Within DFT-r2SCAN, triclinic C32H32N2 (space group P-1, no. 2) is found to have a r2SCAN gap without SOC of 2.57 eV. Within DFT-r2SCAN, rhombohedral RbK2Rh3F12 (space group R-3m, no. 166) is found to have a r2SCAN gap without SOC of 1.50 eV. Within DFT-r2SCAN, cubic Ba8CaB6N12 (space group Pm-3m, no. 221) is found to have a r2SCAN gap without SOC of 2.64 eV. Within DFT-r2SCAN, monoclinic Cs8ZrMo6O24 (space group C2/m, no. 12) is found to have a r2SCAN gap without SOC of 4.38 eV. Within DFT-r2SCAN, KLiSnF4 (space group P21/m) is found to have a r2SCAN gap without SOC of 3.31 eV. Within DFT-r2SCAN, monoclinic Lu2WO6 (space group C2/c, no. 15) is found to have a r2SCAN gap without SOC of 2.73 eV. C4H4CdN10 (space group Pbcn) was studied in DFT-r2SCAN, where its r2SCAN gap without SOC equals 1.21 eV. rhombohedral Sr3LuRhO6 (space group R-3c, no. 167) was studied in DFT-r2SCAN, where its r2SCAN gap without SOC equals 2.61 eV. triclinic C8H17NO8 (space group P-1, no. 2) was studied in DFT-r2SCAN, where its r2SCAN gap without SOC equals 4.85 eV. Within DFT-r2SCAN, orthorhombic Ba2ReH7 (space group Fmm2, no. 42) is found to have a r2SCAN gap without SOC of 1.72 eV. tetragonal BaSO4 (space group I41/amd, no. 141) was studied in DFT-r2SCAN, where its r2SCAN gap without SOC equals 6.63 eV. Within DFT-r2SCAN, orthorhombic Te6O11Cl2 (space group Cmcm, no. 63) is found to have a r2SCAN gap without SOC of 3.51 eV.